{"formula": "corundum-type In2O3", "sg": "R-3c", "case": "Sr substituting for In, 1 in 16", "xc": "r2SCAN+D3(BJ)-ATM", "substitution energy [eV]": 0.13}
{"formula": "V3P", "sg": "Pm-3n", "case": "Se substituting for P, 1 in 8", "xc": "PET-MAD-S 1.6 (machine-learned potential)", "substitution energy [eV]": 1.31}
{"formula": "rhombohedral BaBiO3", "sg": "R-3", "case": "Co substituting for Bi (site 2 of 2), 1 in 6", "xc": "r2SCAN+rVV10", "substitution energy [eV]": 0.73}
{"formula": "τ-MnAl", "case": "Bi replacing Mn, on 1 of 16 sublattice sites", "xc": "DFT (PBEsol)", "substitution energy [eV]": 3.41}
{"formula": "pyrite-type PbO2", "sg": "Pa-3", "case": "Pt replacing Pb, on 1 of 8 sublattice sites", "xc": "r2SCAN meta-GGA", "substitution energy [eV]": 1.16}
{"formula": "Ta2N", "sg": "P-31m", "case": "Sr replacing Ta, on 1 of 18 sublattice sites", "xc": "r2SCAN meta-GGA", "substitution energy [eV]": 3.57}
{"formula": "BaSr2Cu", "sg": "R3m", "case": "La replacing Sr (site 2 of 2), on 1 of 14 sublattice sites", "xc": "DFT (PBEsol)", "substitution energy [eV]": 0.22}
{"formula": "PtAg3", "sg": "Pm-3m", "case": "Bi replacing Ag, on 1 of 24 sublattice sites", "xc": "PET-OMat-S (machine-learned potential)", "substitution energy [eV]": 0.01}
{"formula": "ordered Cd0.5Zn0.5S0.25Se0.75", "sg": "Amm2", "case": "Hg replacing Cd, on 1 of 8 sublattice sites", "xc": "r2SCAN+rVV10", "substitution energy [eV]": 1.04}
{"formula": "ZrTi2N3", "sg": "P-3m1", "case": "Pb replacing Zr, on 1 of 8 sublattice sites", "xc": "optB88-vdW", "remark": "doubtful: it includes the strain energy of another functional's geometry", "substitution energy [eV]": 7.98}
{"formula": "tetragonal Pt3Al", "sg": "P4/mbm", "case": "Sc replacing Pt (site 3 of 3), on 1 of 24 sublattice sites", "xc": "HSE06 hybrid DFT", "remark": "doubtful: a label or description may not fit the structure that was computed", "substitution energy [eV]": -2.46}
{"formula": "AgGaTe2", "sg": "P-4m2", "case": "Pb substituting for Ag, 1 in 8", "xc": "PET-MAD-S 1.6 (machine-learned potential)", "substitution energy [eV]": 0.62}
{"formula": "Ni4AgCu4Sn3", "sg": "Cm", "case": "Bi replacing Sn (next to 2 Ag, 6 Cu and 4 Ni), on 1 of 9 sublattice sites", "xc": "PET-OMAD-S (machine-learned potential)", "substitution energy [eV]": 1.06}
{"formula": "V3Mo3B4", "sg": "C2", "case": "Cr replacing vanadium (6-fold site), on 1 of 9 sublattice sites", "xc": "DFT (PBEsol)", "substitution energy [eV]": 0.88}
{"formula": "ZnTiNb2O8", "sg": "P2", "case": "Al substituting for Zn, 1 in 4", "xc": "r2SCAN meta-GGA", "substitution energy [eV]": -2.79}
{"formula": "ScNbPd14", "sg": "P4/mmm", "case": "Cd replacing Pd (site 2 of 5), on 1 of 28 sublattice sites", "xc": "r2SCAN meta-GGA", "substitution energy [eV]": -1.17}